Computed values

When the reaction O-H* + HfCl4 → O-HfCl3* + HCl at a full inhibitor layer of (dimethylamino)dimethyl(3,3,3-trifluoropropyl)silane (bound by SiMe2(C2H4CF3)(NMe2) + H* → SiC5H10F3* + C2H7N; 2.1 per nm²), less one molecule per cell, on amorphous SiO2 surface bearing 4.1 OH groups per nm² (1.45 nm² cell, gas at 10 Pa) is calculated with transition-state theory on rev-vdW-DF2//r²SCAN+rVV10 (remark: not checked against measurements; one patch of a glass that a learned potential made; the slab has a lower form; with estimated vibrations), the Arrhenius activation energy of the reaction from the adsorbed state at 250 °C is 0.52 eV, the log10 of the forward rate constant from the adsorbed state (s⁻¹) at 250 °C is 8.1, the log10 of the reverse rate constant in s⁻¹ at 250 °C is 9.9, the Arrhenius activation energy of the gaseous product's desorption step, 250 °C is 0.27 eV, the log10 of the rate coefficient for desorption of the gaseous product in s⁻¹ at 250 °C is 13.0 and the log10 γ (γ = reaction probability per collision) at 250 °C is -2.7.
We ran transition-state theory on rev-vdW-DF2//r²SCAN+rVV10 on the reaction HfCl4 → HfCl3* + Cl* at a full inhibitor layer of butylsilane (bound by SiH3(nBu) → SiC4H10* + H2; 6.3 per nm²), less one molecule per cell, on bare ruthenium(0001) (1.57 nm² cell, gas at 10 Pa) (remark: not checked against measurements; from a constrained structure, not a true saddle; the inhibitors move aside, over an unknown barrier; the reference layer relaxed to a lower form; the top may be a constrained point on the way into the layer; with estimated vibrations) and found that its Arrhenius activation energy of the reaction from the adsorbed state at 250 °C is 2.61 eV, its log10 of the forward rate constant from the adsorbed state (s⁻¹) at 250 °C is -12.8, its log10 of the reverse rate constant in s⁻¹ at 250 °C is 0.4 and its log10 of the one-way (forward) rate per site in s⁻¹ at 250 °C, with no reverse reaction is -22.9.
When the reaction Mo(NMe2)3* + H2 → MoH(NMe2)2* + HNMe2 on disordered RuO2 layer on Ru(0001), with 3.8 OH per nm² (a model of ruthenium's native oxide), carrying the product of O-H* + Mo(NMe2)4 → O-Mo(NMe2)3* + HNMe2 (1.57 nm² cell, gas at 10 Pa) is calculated with transition-state theory on optB88-vdW//r²SCAN+rVV10 (remark: not checked against measurements; its electronic state is in doubt; one patch of a glass that a learned potential made; the precursor's own reaction is doubtful), the Arrhenius activation energy of the reaction from the adsorbed state at 250 °C is 2.15 eV, the log10 of the forward rate constant from the adsorbed state (s⁻¹) at 250 °C is -10.5, the log10 of the reverse rate constant in s⁻¹ at 250 °C is -0.9, the Arrhenius activation energy of the gaseous product's desorption step, 250 °C is 0.78 eV, the log10 of the rate coefficient for desorption of the gaseous product in s⁻¹ at 250 °C is 10.4 and the log10 γ (γ = reaction probability per collision) at 250 °C is -21.6.
When the reaction C4H11O3Si* + H2O → Si(nBu)(OH)3 + OH* at a full inhibitor layer of butyltrihydroxysilane (bound by Si(nBu)(OH)3 + OH* → SiC4H11O3* + H2O; 4.2 per nm²) on amorphous HfO2 surface bearing 6.7 OH groups per nm² (1.19 nm² cell, gas at 10 Pa) is calculated with transition-state theory on HSE06-D3(BJ)//r²SCAN+rVV10 (remark: r2SCAN+rVV10 missed its lab check on layers' densities and losses; a higher saddle may lie on the way; a lower path may exist; one patch of a glass that a learned potential made; the reference surface relaxed to a lower form), the Arrhenius activation energy of the reaction from the adsorbed state at 250 °C is 1.03 eV, the log10 of the forward rate constant from the adsorbed state (s⁻¹) at 250 °C is 2.4, the log10 of the reverse rate constant in s⁻¹ at 250 °C is 8.9 and the log10 γ (γ = reaction probability per collision) at 250 °C is -7.8.
We ran transition-state theory on rev-vdW-DF2//r²SCAN+rVV10 on the reaction [C4H9S]* + MoCl5 → Cl* + [C4H9S]MoCl4 at a full inhibitor layer of butanethiol (bound by BuSH → C4H9S* + ½ H2; 6.1 per nm²) on bare tungsten(110) (1.48 nm² cell, gas at 10 Pa) (remark: not checked against measurements; each molecule is taken to wait as the bound ion; from a constrained structure, not a true saddle; the adsorbed precursor is ionized, so this holds only at about one per cell; the top may be a constrained point on the way into the layer; with estimated vibrations) and found that its Arrhenius activation energy of the reaction from the adsorbed state at 400 °C is 3.49 eV and its log10 of the forward rate constant from the adsorbed state (s⁻¹) at 400 °C is -14.4.
When the reaction Ru(EtCp)2 → Ru(EtCp)* + EtCp* (Ru(EtCp)2 = bis(ethylcyclopentadienyl)ruthenium) at a full inhibitor layer of (dimethylamino)trimethylsilane (bound by SiMe3(NMe2) → SiC5H14N* + ½ H2; 1.9 per nm²), less one molecule per cell, on bare iridium(111) (1.59 nm² cell, gas at 10 Pa) is calculated with transition-state theory on optB88-vdW//r²SCAN+rVV10 (remark: not checked against measurements; from a constrained structure, not a true saddle; with estimated vibrations), the Arrhenius activation energy of the reaction from the adsorbed state at 250 °C is 0.51 eV, the log10 of the forward rate constant from the adsorbed state (s⁻¹) at 250 °C is 7.8, the log10 of the reverse rate constant in s⁻¹ at 250 °C is 5.7 and the log10 of the one-way (forward) rate per site in s⁻¹ at 250 °C, with no reverse reaction is 4.1.
We ran transition-state theory on rev-vdW-DF2//r²SCAN+rVV10 on the reaction Ru(chd)(CO)3 → Ru(CO)3* + chd* (Ru(chd)(CO)3 = tricarbonyl(1,3-cyclohexadiene)ruthenium) at a full inhibitor layer of aniline (bound by aniline → C6H6N* + ½ H2; 5.4 per nm²) on bare copper(111) (1.48 nm² cell, gas at 10 Pa) (remark: not checked against measurements; a surface atom is drawn up, over an unknown barrier; from a constrained structure, not a true saddle; with estimated vibrations) and found that its Arrhenius activation energy of the reaction from the adsorbed state at 250 °C is 3.19 eV, its log10 of the forward rate constant from the adsorbed state (s⁻¹) at 250 °C is -16.7 and its log10 γ (γ = reaction probability per collision) at 250 °C is -32.0.
When the reaction Si-H* + MoO2Cl2 → Si-(MoO2Cl2·H)* on Si(100)-(2×1), with one H on each dimer atom (1.18 nm² cell, gas at 10 Pa) is calculated with transition-state theory on HSE06-D3(BJ)//r²SCAN+rVV10 (remark: r2SCAN+rVV10 missed its lab check on sticking probabilities; a lower, reacted state exists; with estimated vibrations), the Arrhenius activation energy of the reaction from the adsorbed state at 250 °C is 0.69 eV, the log10 of the forward rate constant from the adsorbed state (s⁻¹) at 250 °C is 5.4, the log10 of the reverse rate constant in s⁻¹ at 250 °C is 4.4 and the log10 of the one-way (forward) rate per site in s⁻¹ at 250 °C, with no reverse reaction is -1.8.
We ran transition-state theory on r²SCAN+rVV10 on the reaction MoO2Cl2 → MoO2Cl* + Cl* on hydroxylated hexagonal La2O3(0001) (10.0 OH/nm²) (1.20 nm² cell, gas at 10 Pa) (remark: this method missed its lab check on sticking probabilities; a higher saddle may lie on the way; an unconfirmed saddle; includes a surface proton's move; other bonds change too; the slab has a lower form; the surface has many forms, and lower ones may exist; with estimated vibrations) and found that its Arrhenius activation energy of the reaction from the adsorbed state at 250 °C is 0.17 eV, its log10 of the frequency factor for reaction of the adsorbed molecule in s⁻¹ at 250 °C is 13.5, its log10 of the forward rate constant from the adsorbed state (s⁻¹) at 250 °C is 11.8 and its log10 of the one-way (forward) rate per site in s⁻¹ at 250 °C, with no reverse reaction is 4.2.
We ran transition-state theory on optB88-vdW//r²SCAN+rVV10 on the reaction [C4H9S]* + ZnEt2 → Et* + [C4H9S]ZnEt (ZnEt2 = diethylzinc) at a full inhibitor layer of butanethiol (bound by BuSH → C4H9S* + ½ H2; 5.6 per nm²), less one molecule per cell, on bare TiN(100) (1.78 nm² cell, gas at 10 Pa) (remark: not checked against measurements; the reference layer relaxed to a lower form; with estimated vibrations) and found that its Arrhenius activation energy of the reaction from the adsorbed state at 250 °C is 0.99 eV, its log10 of the forward rate constant from the adsorbed state (s⁻¹) at 250 °C is 3.8, its log10 of the reverse rate constant in s⁻¹ at 250 °C is 11.0, its Arrhenius activation energy of the gaseous product's desorption step, 250 °C is 0.96 eV, its log10 of the rate coefficient for desorption of the gaseous product in s⁻¹ at 250 °C is 8.2 and its log10 γ (γ = reaction probability per collision) at 250 °C is -11.0.
We ran transition-state theory on optB88-vdW//r²SCAN+rVV10 on the reaction O-H* + HfCp(NMe2)3 → O-Hf(NMe2)3* + CpH (HfCp(NMe2)3 = (cyclopentadienyl)tris(dimethylamido)hafnium) on amorphous InGaZnO4 surface bearing 6.9 OH groups per nm² (1.16 nm² cell, gas at 10 Pa) (remark: r2SCAN+rVV10 missed its lab check on sticking probabilities; a higher saddle may lie on the way; crowded by its periodic images; one patch of a glass that a learned potential made; the slab has a lower form) and found that its Arrhenius activation energy of the reaction from the adsorbed state at 250 °C is 0.67 eV, its log10 of the forward rate constant from the adsorbed state (s⁻¹) at 250 °C is 8.3, its log10 of the reverse rate constant in s⁻¹ at 250 °C is 7.1 and its log10 γ (γ = reaction probability per collision) at 250 °C is 0.0.
When the reaction Co(CO)2(C5H4)* + H2 → Co(CO)(C5H4)(H2)* + CO (with the co-reactant's H-H bond parted) on Cu2O(100) with 5.6 bridging OH per nm² (a model of copper's native oxide), carrying the product of CoCp(CO)2 → C7H4CoO2* + H* (by C-H scission) (1.43 nm² cell, gas at 10 Pa) is calculated with transition-state theory on optB88-vdW//r²SCAN+rVV10 (remark: not checked against measurements; a higher saddle may lie on the way; a spin crossing wasn't calculated; an approximate top, which may be no true saddle; its electronic state is in doubt; the precursor's own reaction is doubtful; with estimated vibrations), the Arrhenius activation energy of the reaction from the adsorbed state at 250 °C is 2.13 eV, the log10 of the forward rate constant from the adsorbed state (s⁻¹) at 250 °C is -8.4, the log10 of the reverse rate constant in s⁻¹ at 250 °C is 0.7 and the log10 γ (γ = reaction probability per collision) at 250 °C is -21.4.
We ran transition-state theory on HSE06-D3(BJ)//r²SCAN+rVV10 on the reaction Mo(cht)(CO)2* + H2 → Mo(cht)(CO)2(H2) (which leaves the surface) on β-Si3N4(0001) with 6.0 OH and 6.0 NH per nm², carrying the product of Mo(cht)(CO)3 → Mo(cht)(CO)2* + CO (1.50 nm² cell, gas at 10 Pa) (remark: not checked against measurements; the precursor's own reaction is doubtful; the slab has a lower form) and found that its Arrhenius activation energy of the reaction from the adsorbed state at 250 °C is 0.66 eV, its log10 of the forward rate constant from the adsorbed state (s⁻¹) at 250 °C is 5.1, its log10 of the reverse rate constant in s⁻¹ at 250 °C is 8.0, its Arrhenius activation energy of the gaseous product's desorption step, 250 °C is 0.58 eV, its log10 of the rate coefficient for desorption of the gaseous product in s⁻¹ at 250 °C is 12.2 and its log10 γ (γ = reaction probability per collision) at 250 °C is -7.6.
When the reaction Ru(EtCp)2 → C14H17Ru* + H* (by C-H scission; Ru(EtCp)2 = bis(ethylcyclopentadienyl)ruthenium) at a full inhibitor layer of aniline (bound by aniline → C6H6N* + ½ H2; 4.3 per nm²), less one molecule per cell, on bare (110) face of NiAl (0.92 nm² cell, gas at 10 Pa) is calculated with transition-state theory on r²SCAN+rVV10 (remark: not checked against measurements; crowded by its periodic images; with estimated vibrations), the Arrhenius activation energy of the reaction from the adsorbed state at 250 °C is 1.84 eV, the log10 of the frequency factor for reaction of the adsorbed molecule in s⁻¹ at 250 °C is 14.0 and the log10 of the forward rate constant from the adsorbed state (s⁻¹) at 250 °C is -3.7.
When the reaction MoF6 → MoF4* + F* + F* at a full inhibitor layer of butanal (bound by butanal → C4H7O* + ½ H2; 5.9 per nm²), less one molecule per cell, on bare molybdenum(110) (1.54 nm² cell, gas at 10 Pa) is calculated with transition-state theory on rev-vdW-DF2//r²SCAN+rVV10 (remark: not checked against measurements; from a constrained structure, not a true saddle; the adsorbed precursor is ionized, so this holds only at about one per cell; the inhibitors move aside, over an unknown barrier; the rate leaves out the wait in a deeper state, so may be far too fast; the top may be a constrained point on the way into the layer; with estimated vibrations), the Arrhenius activation energy of the reaction from the adsorbed state at 400 °C is 0.70 eV and the log10 of the forward rate constant from the adsorbed state (s⁻¹) at 400 °C is 6.9.
When the reaction C8H11O3Si* + H2 → C8H12O3Si + H* at a full inhibitor layer of trimethoxy(phenyl)silane (bound by SiPh(OMe)3 + H* → SiC8H11O2* + CH4O; 1.8 per nm²) on amorphous Al2O3 surface bearing 7.2 OH groups per nm² (1.11 nm² cell, gas at 10 Pa) is calculated with transition-state theory on ωB97M-V//r²SCAN+rVV10 (remark: r2SCAN+rVV10 missed its lab check on layers' densities and losses; crowded by its periodic images; one patch of a glass that a learned potential made; the slab has a lower form; with estimated vibrations), the Arrhenius activation energy of the reaction from the adsorbed state at 250 °C is 1.86 eV, the log10 of the forward rate constant from the adsorbed state (s⁻¹) at 250 °C is -7.3 and the log10 γ (γ = reaction probability per collision) at 250 °C is -25.1.